Calculated properties

HSE06 predicts that a neutral Sc vacancy (next to 12 Cu, 1 Pd and 3 Sc) in Sc3PdCu8 in P3m1 (36-atom cell, from the pure elements) (remark: doubtful: it includes the strain energy of another functional's geometry) has a defect formation enthalpy ΔH_f of 2.19 eV.

r2SCAN gives a neutral tantalum antisite on the molybdenum site (site 3 of 3) in TaNb₄Mo₅ in P4/mmm, No. 123 (40-atom host supercell, chemical potentials taken from the elemental phases) a defect formation enthalpy ΔH_f of 0.28 eV.

HSE06 gives a neutral oxygen monovacancy (site 1 of 2) in Tl₂Cr₂PbO₈ in R3̄m, No. 166 (26-atom host supercell, chemical potentials taken from the elemental phases) (remark: doubtful: it includes the strain energy of another functional's geometry) a defect formation enthalpy ΔH_f of 3.05 eV.

r2SCAN+D3(BJ) predicts that a neutral selenium monovacancy (next to 2 Ni and 1 Rh) in RhNi₃Se₈ in P3̄m1, No. 164 (36-atom host supercell, chemical potentials taken from the elemental phases) has a defect formation enthalpy ΔH_f of 1.45 eV.

PET-OMAD-S (machine-learned potential) predicts that a neutral Zr-on-Nb antisite in Zr2Nb in P4/nmm (24-atom cell, Nb-rich) has a defect formation enthalpy ΔH_f of 0.17 eV.

SevenNet-0 (machine-learned potential) gives a neutral Ag vacancy (site 2 of 3) in CsAg3F6 in P1 (30-atom cell, from the pure elements) a defect formation enthalpy ΔH_f of 0.79 eV.

r2SCAN predicts that a neutral aluminum antisite on the zinc site (next to 2 Al and 10 Zn) in Zn₇Al in Fm3̄m, No. 225 (32-atom supercell, Al-rich conditions) has a defect formation enthalpy ΔH_f of 0.04 eV.

PBEsol predicts that neutral hydrogen at an interstitial site in La₆RuPt₂Pd in R3, No. 146 (30-atom host supercell, chemical potentials taken from the elemental phases) has a defect formation enthalpy ΔH_f of -0.67 eV.

optPBE-vdW gives neutral oxygen at an interstitial site in SnSi₁₁ in P31m, No. 157 (36-atom supercell, Si-rich conditions) (remark: doubtful: it includes the strain energy of another functional's geometry) a defect formation enthalpy ΔH_f of -2.73 eV.

r2SCAN predicts that a neutral arsenic monovacancy (site 4 of 7) in InGa₅AlAs₇ in R3m, No. 160 (42-atom host supercell, chemical potentials taken from the elemental phases) (remark: doubtful: the cells may differ in a second way, such as a distortion that only some of them made, so their differences needn't come from the stated change) has a defect formation enthalpy ΔH_f of 3.55 eV.

r2SCAN+rVV10 predicts that a neutral native gallium interstitial in GaBNP in P3m1, No. 156 (36-atom host supercell, chemical potentials taken from the elemental phases) (remark: doubtful: it includes the strain energy of another functional's geometry) has a defect formation enthalpy ΔH_f of 7.60 eV.

rSCAN predicts that a neutral silver monovacancy in SrAgAl₆ in P4/mmm, No. 123 (32-atom host supercell, chemical potentials taken from the elemental phases) (remark: doubtful: it includes the strain energy of another functional's geometry) has a defect formation enthalpy ΔH_f of 1.21 eV.

HSE06 predicts that a neutral indium monovacancy in Y₃IrPdAgIn₃ in P3, No. 143 (27-atom host supercell, chemical potentials taken from the elemental phases) (remark: doubtful: it includes the strain energy of another functional's geometry) has a defect formation enthalpy ΔH_f of 1.32 eV.

vdW-DF-C09 gives a neutral hafnium monovacancy (site 3 of 3) in Hf₃TaS₇Se in P3m1, No. 156 (36-atom host supercell, chemical potentials taken from the elemental phases) (remark: doubtful: it includes the strain energy of another functional's geometry) a defect formation enthalpy ΔH_f of 6.86 eV.

PBEsol gives a neutral tantalum monovacancy in TaMoIr₂Co₄ in Amm2, No. 38 (32-atom host supercell, chemical potentials taken from the elemental phases) (remark: doubtful) a defect formation enthalpy ΔH_f of 4.61 eV.

PBEsol gives a neutral Sc-on-Hf antisite in Sc2Hf2N3 in P-1 (28-atom cell, from the pure elements) a defect formation enthalpy ΔH_f of -0.28 eV.

optB86b-vdW predicts that neutral carbon at an interstitial site in Mn₂PtNi₉ in Cmmm, No. 65 (24-atom host supercell, chemical potentials taken from the elemental phases) (remark: doubtful: it includes the strain energy of another functional's geometry) has a defect formation enthalpy ΔH_f of 0.64 eV.

r2SCAN gives a neutral tantalum antisite on the germanium site (site 1 of 2) in YGe₂TaO₈ in I4̄, No. 82 (24-atom host supercell, chemical potentials taken from the elemental phases) (remark: doubtful: two programs disagree under PBEsol) a defect formation enthalpy ΔH_f of -2.40 eV.

PBEsol gives a neutral germanium antisite on the manganese site in Y₃Mn₂Ge₇ in P2/m, No. 10 (24-atom host supercell, chemical potentials taken from the elemental phases) a defect formation enthalpy ΔH_f of 1.80 eV.

vdW-DF2 gives a neutral gold antisite on the yttrium site in Y₂Pt₃AuAl₄ in P4̄m2, No. 115 (30-atom host supercell, chemical potentials taken from the elemental phases) (remark: doubtful: it includes the strain energy of another functional's geometry) a defect formation enthalpy ΔH_f of 2.31 eV.

PET-OMat-S (machine-learned potential) predicts that a neutral aluminum monovacancy (site 1 of 3) in Y₂AgAl₈ in P4/mmm, No. 123 (33-atom host supercell, chemical potentials taken from the elemental phases) has a defect formation enthalpy ΔH_f of 1.17 eV.

MACE-MPA-0 (machine-learned potential) gives a neutral Ti vacancy (15-fold site) in Ti10CuSb5 in C2 (32-atom cell, from the pure elements) a defect formation enthalpy ΔH_f of 1.52 eV.

MACE-MPA-0 (machine-learned potential) predicts that a neutral oxygen monovacancy in CaLa₂O₄ in Fd3̄m, No. 227 (28-atom host supercell, chemical potentials taken from the elemental phases) has a defect formation enthalpy ΔH_f of 6.34 eV.

r2SCAN predicts that a neutral cobalt monovacancy (next to 5 Co, 4 Mo and 3 W) in NbW₂Mo₃Co₇ in R3m, No. 160 (52-atom host supercell, chemical potentials taken from the elemental phases) has a defect formation enthalpy ΔH_f of 1.99 eV.

PBEsol gives a neutral Ta vacancy (site 1 of 2) in YScTa2O8 in P2 (24-atom cell, from the pure elements) a defect formation enthalpy ΔH_f of 17.66 eV.

PBEsol gives a neutral selenium monovacancy (site 1 of 2) in HfInSe₂ in R3m, No. 160 (28-atom host supercell, chemical potentials taken from the elemental phases) a defect formation enthalpy ΔH_f of 3.43 eV.

vdW-DF2 predicts that a neutral palladium antisite on the gallium site in SrPdZnGa in R3m, No. 160 (32-atom host supercell, chemical potentials taken from the elemental phases) (remark: doubtful: it includes the strain energy of another functional's geometry) has a defect formation enthalpy ΔH_f of -0.51 eV.

PBEsol predicts that a neutral tellurium antisite on the selenium site in Cd₄SSeTe₂ in P4̄m2, No. 115 (32-atom host supercell, chemical potentials taken from the elemental phases) has a defect formation enthalpy ΔH_f of 0.38 eV.

r2SCAN predicts that a neutral nickel monovacancy in Co₂NiAl in I4̄m2, No. 119 (32-atom host supercell, chemical potentials taken from the elemental phases) (remark: doubtful: it includes the strain energy of another functional's geometry) has a defect formation enthalpy ΔH_f of 1.51 eV.

r2SCAN gives a neutral Ta-on-Cu antisite (site 2 of 2) in KCu2TaSe4 in Pm (32-atom cell, from the pure elements) a defect formation enthalpy ΔH_f of 1.41 eV.

r2SCAN+D3(BJ)-ATM predicts that a neutral copper monovacancy in TaRhCuGa in F4̄3m, No. 216 (32-atom host supercell, chemical potentials taken from the elemental phases) has a defect formation enthalpy ΔH_f of 0.03 eV.

SCAN predicts that a neutral iridium monovacancy in Y₂Ir₃Zn in R3̄m, No. 166 (24-atom host supercell, chemical potentials taken from the elemental phases) (remark: doubtful: it includes the strain energy of another functional's geometry) has a defect formation enthalpy ΔH_f of 2.32 eV.